DFT results

r2SCAN+rVV10 predicts that cubic Rb<sub>2</sub>LiEuBr<sub>6</sub> (Fm-3m, #225) has a ΔH<sub>f</sub> of -1.89 eV/atom.